Calculated properties

VNbO₅ [Pnma, No. 62], substitutional Au on the vanadium site (Au_{V}), 1 in 4 / r2SCAN+D3(BJ)-ATM (remark: doubtful) / total spin moment ms of the cell 0.500 μ_B / largest local spin magnetic moment μ_spin 0.601 μ_B
ordered Ge₁.₅Si₁.₅N₄ [P3, No. 143], neutral missing N atom (VN) (site 6 of 8), 28-atom cell / r²SCAN / total spin moment ms of the cell 0.999 μ_B / largest local spin magnetic moment μ_spin 0.111 μ_B
Li2RhO2F [P-3m1], neutral Rh vacancy, 54-atom cell / r²SCAN / total spin moment ms of the cell 3 μ_B / largest local spin magnetic moment μ_spin 0.261 μ_B
AlRbC₂O₆ [R-3, No. 148], neutral missing Al atom (VAl), 40-atom cell / AM05 / total spin moment ms of the cell 3.001 μ_B / largest local spin magnetic moment μ_spin 0.257 μ_B
PtTiSr₂O₆ [I4/m, No. 87], substitutional Bi on the Pt site (BiPt), 1 in 4 / r2SCAN+D3(BJ) (remark: doubtful) / total spin moment ms of the cell 0.111 μ_B / largest local spin magnetic moment μ_spin 0.019 μ_B
CaC2-type BaO₂, substitutional Hf on the Ba site (HfBa), 1 in 16 / WC (remark: doubtful: the cells may differ in a second way, such as a distortion that only some of them made, so their differences needn't come from the stated change) / total spin moment ms of the cell 2 μ_B / largest local spin magnetic moment μ_spin 0.600 μ_B
tetragonal SrHfO3 [I4/mcm], Na substituting for Hf, 1 in 6 / r²SCAN (remark: doubtful: the moment doesn't fit the electron count, so bands are partly filled on this k-mesh) / total spin moment ms of the cell 0.875 μ_B / largest local spin magnetic moment μ_spin 0.176 μ_B
CuSr₂O₃ [Immm, No. 71], substitutional vanadium on the Sr site, 1 in 10 / HSE06 / total spin moment ms of the cell 0.000 μ_B / largest local spin magnetic moment μ_spin 0.624 μ_B
ordered In₀.₆₂₅Ga₀.₁₂₅Al₀.₂₅As [Pm, No. 6], neutral missing In atom (VIn) (site 3 of 5), 32-atom cell / PBEsol (remark: doubtful) / total spin moment ms of the cell 0.408 μ_B / largest local spin magnetic moment μ_spin 0.092 μ_B
ordered Sn₀.₁Ge₀.₃Si₀.₆ [Cm, No. 8], neutral missing Si atom (VSi) (site 6 of 6), 30-atom cell / WC (remark: doubtful) / total spin moment ms of the cell 0.489 μ_B / largest local spin magnetic moment μ_spin 0.033 μ_B
ordered MgZr₀.₅Ti₀.₅O₃ [P4mm, No. 99], substitutional In on the Ti site (InTi), 1 in 4 / DD-RSH-CAM / total spin moment ms of the cell 1 μ_B / largest local spin magnetic moment μ_spin 0.930 μ_B
6H-ZnS, substitutional Pd on the Zn site (PdZn) (site 3 of 3), 1 in 18 / r2SCAN+rVV10 (remark: doubtful: the moment doesn't fit the electron count, so bands are partly filled on this k-mesh) / total spin moment ms of the cell 1.75 μ_B / largest local spin magnetic moment μ_spin 0.772 μ_B